DFT results

alpha-Al2O3 (space group R-3c) by MACE-MPA-0 (machine-learned potential) => formation energy from the elements -3.17 eV per atom [experiment: formation enthalpy -1675.7 kJ/mol, or -3.4735 eV/atom (α)]